Calculated properties

With DFT-PBEsol, we obtain for TiSi3C4 [P3m1] (at 3 GPa) a V/N of 10.8 Å³/atom.
Calculations on ZrTeS5 [Amm2] with MACE-MPA-0 (machine-learned potential) yield a V/N of 32.0 Å³/atom.
With DFT-PBEsol, we obtain for spinel ZnGa2O4 [Fd-3m] (+1.2% uniaxial strain along [111]) a V/N of 10.5 Å³/atom.
With PET-OMAD-S (machine-learned potential), we obtain for monoclinic Hf2Ta5N7 [C2/m] a V/N of 10.7 Å³/atom.
Calculations on monoclinic CdZnO2 [Cm] with DFT-PBE yield a V/N of 14.6 Å³/atom.
Calculations on rhombohedral CsLaCl4 [R-3m] (at p = 3 GPa) with DFT-PBE yield a V/N of 31.0 Å³/atom.
Calculations on tetragonal Ga3P2As [P-4m2] (under uniaxial strain of +2.25% in the [100] direction) with DFT-PBEsol yield a V/N of 21.2 Å³/atom.
Calculations on Y2ScBN4 [Pmm2] with PET-OMat-S (machine-learned potential) yield a V/N of 14.0 Å³/atom.
Calculations on monoclinic NiGa2S4 [C2/m] (under uniaxial strain of +1.5% in the [010] direction) with rev-vdW-DF2 yield a V/N of 19.6 Å³/atom.
With rev-vdW-DF2, we obtain for hexagonal TiSnS4 [P-6m2] a V/N of 20.7 Å³/atom.
Calculations on orthorhombic Pb2Hf2N3F3 [Pmmm] (at p = 8 GPa) with DFT-PBE yield a V/N of 14.3 Å³/atom.
With DFT-r2SCAN, we obtain for tetragonal GeSn4S2Te3 [I4mm] (at p = 0.5 GPa) a V/N of 28.7 Å³/atom.
Calculations on tetragonal ZrSi4C5 [I-4] with PET-MAD-S 1.6 (machine-learned potential) yield a V/N of 11.4 Å³/atom.
Calculations on orthorhombic TaNbN2 [Pmma] (under uniaxial strain of +1% in the [010] direction) with RPBE yield a V/N of 11.1 Å³/atom.
Calculations on rhombohedral HgZn4S5 [R3m] (under uniaxial strain of -1% in the [1-100] direction) with MACE-MPA-0 (machine-learned potential) yield a V/N of 21.4 Å³/atom.
With rev-vdW-DF2, we obtain for hexagonal GeC [P-6m2] a V/N of 11.3 Å³/atom.